1. SrBa2SeO6 (Fm-3m, No. 225), bromine atom occupying an oxygen lattice site, sublattice concentration 1/24: r2SCAN unit-cell edge length a 8.549 Å, d_avg (doped site to nearest atom) 2.622 Å, change in cell volume per atom 6.146 %
2. AlIn2Sc4N7 (Cm, No. 8), neutral missing indium atom (site 2 of 2), supercell size: 42 atoms: r2SCAN mean radial displacement of the defect's first coordination shell (positive outward) 0.079 Å, maximum host-atom displacement Δr_max 0.108 Å
3. Cd5S2Se2Te (Cm), (010) surface, 8.6 Å film: HSE06 average nearest-neighbor distance 2.559 Å, film thickness (nucleus to nucleus) 7.521 Å, minimum interatomic distance 2.474 Å
4. Zn6S5Te (C2, No. 5), (1 0 0) surface plane, d_slab = 17.4 Å: r²SCAN+D3(BJ)-ATM specific surface energy 0.7 J/m^2
5. OsKOBr4 (C2/m, No. 12): r²SCAN+D3(BJ) electronic DOS in a window of about ±0.2 eV centered on the Fermi energy 0.526 states/eV per atom, spin polarization around the Fermi energy -47.20 %, maximum atom-resolved spin moment 0.363 Bohr magnetons
6. Co3ZrB2 (R-3m, No. 166), vanadium atom occupying a zirconium lattice site (site 1 of 2), sublattice concentration 1/6: r2SCAN electronic DOS in a window of about ±0.4 eV centered on the Fermi energy 0.479 states/eV per atom, spin polarization around the Fermi energy 2.54 %, total spin moment ms of the cell 1.058 Bohr magnetons, maximum atom-resolved spin moment 1.392 Bohr magnetons
7. Pt2Ta (I4/mmm, No. 139), (0 0 1) surface plane, d_slab = 16.8 Å: r2SCAN work function 5.4 eV
8. FeCr3Mn2O8 (R-3m, No. 166), neutral iron-on-chromium antisite defect, supercell size: 28 atoms: TASK total spin moment ms of the cell 10 Bohr magnetons, maximum atom-resolved spin moment 4.452 Bohr magnetons
9. AlMn2Si (P4/mmm, No. 123): PBEsol+DMFT largest screened d-shell local moment in the paramagnetic phase 0.971 Bohr magnetons, maximum instantaneous local moment of a d shell 2.089 Bohr magnetons
10. Al6CuNiPt2 (Cm, No. 8): PBEsol volume 15 Å³/atom
11. GaNa3I4 (I4/mmm, No. 139): PBEsol volume 33 Å³/atom
12. Zn8Ag2Ir (Immm, No. 71), (0 1 0) surface plane, d_slab = 10.1 Å: r²SCAN+SOC (remark: doubtful: it includes the strain energy of another functional's geometry) specific surface energy 1.1 J/m^2